Computed values

a 6-atom W cluster on CH₃-terminated Si(111), with one CH₃ per top-layer Si atom (lowest form found, unreacted with the surface) was studied in DFT-PBEsol (remark: the same calculation in r2SCAN+rVV10 missed its lab check; the intact adatom is only metastable; rests on an intact structure that is metastable against reacting with the surface), where its energy per atom to break the cluster up completely into isolated adatoms on the surface equals 5.21 eV and its E_(N−1) + E1 − EN (adsorbed clusters and isolated adatom) equals 6.96 eV.
Within r²SCAN+rVV10, Sb3 cluster on Rh(111) (lowest form found, unreacted with the surface) (remark: this method missed its lab check; the program warned about an electronic state; the slab's magnetism may be an artefact) is found to have an energy per atom to break the cluster up completely into isolated adatoms on the surface of -0.02 eV, an E_(N−1) + E1 − EN (adsorbed clusters and isolated adatom) of -0.04 eV and a binding energy per atom relative to free atoms (positive = bound) of 4.76 eV.